Formula	Symmetry	System	Theory	Result
delta-U2Ti	-	-	hybrid DFT (HSE06)	DOS within ~0.2 eV of EF 0.871 states/eV per atom; mean Fermi speed 3.433 10⁵ m/s
Mg2C3	Pnnm	at 3 GPa	r²SCAN+rVV10	average electron effective mass 0.46 m_e
Bi3InSe6	R-3m	R-3m order with 0% unlike pairs	GFN1-xTB (tight binding)	mean atomic volume 25.4 Å3/atom
rhombohedral O12 U1 Y6	R-3	-	MACE-MPA-0+D3(BJ) (machine-learned potential)	mean atomic volume 14.2 Å3/atom
WPt2Se3Te3	Cm	at 4 GPa	rVV10	mean atomic volume 23.3 Å3/atom
monoclinic Pt2 Se8 Ti1 V1	P2/m	-	r²SCAN+rVV10	average Ti-site bond length (6 nearest neighbors) 2.561 Å
tetragonal Cd1 Li2 Mg1 Sb2	P-4m2	-	DFT (LDA)	mean atomic volume 23.4 Å3/atom
YScTaNbO8	P2	+1% uniaxial strain along [100]	DFT (r2SCAN)	unit-cell parameter a 5.035 Å; cell parameter along the b axis 5.619 Å; cell parameter along the c axis 5.166 Å; volumetric mass density 6.098 g/cm^3; mean NN distance 1.962 Å; shortest Y nearest-neighbour distance 2.203 Å